Compound; Space group; System; Method; Result
BaAu2; P6/mmm, hexagonal; -; r2SCAN; "maximum phonon frequency ω_max at the Gamma point (no NAC) 104 cm-1; lowest optical phonon frequency 42 cm-1; in-phase vibration frequency of Ba and its periodic replicas 70.1 cm-1"
Cs2PaF6; Cmcm, orthorhombic; window: 120 400; r²SCAN+rVV10; maximum phonon frequency ω_max at the Gamma point (no NAC) 491 cm-1